DFT results

## fluorinated monoclinic HfO2(-111), with 18.3 F per nm², Hf atom (bonded to 4 I, and to 2 F of the surface) of intact adsorbed HfI4, coverage 0.76 per nm²
r2SCAN ΔSCF on r2SCAN+rVV10 geometries results
remark: not checked against measurements; the surface is metastable, as it has a lower form; at best metastable, as a reacted form is lower; a bond of the surface opens; less sure for a transition metal in a compound
core-level Hf 4f7/2 binding-energy shift (relative to Hf bonded to 4 I in gaseous HfI4): -0.29 eV
initial-state part of the Hf 4f7/2 shift (relative to Hf bonded to 4 I in gaseous HfI4): 0.45 eV
final-state (screening) part of the Hf 4f7/2 shift (relative to Hf bonded to 4 I in gaseous HfI4): -0.74 eV